Task: estimate the DFT-r2SCAN result for tetragonal Mn2Fe4Ga2H [P4/mmm].
Answer: formation energy -0.14 eV per atom